H at the O position in Zr3O (P6322, no. 182) (1/6 substitution) was studied in vdW-DF2, where its density of states within about 0.4 eV of the Fermi level equals 0.794 states/eV per atom.